According to r2SCAN+rVV10, Ag14Mn2Te9 in P-1 has an energy of formation of -0.11 eV per atom.

At the r2SCAN level, CuAu7Ga2Sb2 in I4/mmm shows an interband ε2 (3 eV) of 7.1 and an interband ε2 (5 eV) of 4.4.